Computed values

Tl3OI in Pm-3m, no. 221 / r2SCAN (remark: without LO-TO splitting) / top optical phonon: 50 cm-1